SG4 gives trigonal La2PBr2 (No. 164) (remark: doubtful: it includes the strain energy of another functional's geometry) a formation enthalpy of -1.87 eV/atom.

r2SCAN predicts that rhombohedral intermetallic Cu3AuSn6 (No. 166) has a formation enthalpy of 0.03 eV/atom.

BEEF-vdW gives monoclinic cesium rubidium potassium chloride (CsRbK4Cl6) (No. 12) (remark: doubtful: it includes the strain energy of another functional's geometry) a formation enthalpy of -2.12 eV/atom.

rev-vdW-DF2 predicts that TiPtS2Te2 (P2/m) has a formation enthalpy of -0.68 eV/atom.

r2SCAN gives Ti2NbAl (P4/mmm) a formation enthalpy of -0.25 eV/atom.

PBEsol predicts that Sr2Zn2GeSn (P-6m2) has a formation enthalpy of -0.53 eV/atom.

MS-B86bl gives orthorhombic intermetallic PtSn4 (No. 68) a formation enthalpy of -0.33 eV/atom.

mBEEF gives cubic cesium hexafluorohafnate (Cs2HfF6) (No. 225) (remark: doubtful: it includes the strain energy of another functional's geometry) a formation enthalpy of -3.70 eV/atom.

HSE06 predicts that tetragonal intermetallic YScIn6 (No. 123) (remark: doubtful: it includes the strain energy of another functional's geometry) has a formation enthalpy of -0.45 eV/atom.

SCAN gives tetragonal intermetallic RuSn2 (No. 123) (remark: doubtful: it includes the strain energy of another functional's geometry) a formation enthalpy of -0.07 eV/atom.

r2SCAN gives rhombohedral manganese nickel telluride (MnNiTe) (No. 160) (remark: doubtful: it includes the strain energy of another functional's geometry) a formation enthalpy of -0.30 eV/atom.

PBEsol predicts that CuIn4Sb4S (R3m) has a formation enthalpy of 0.00 eV/atom.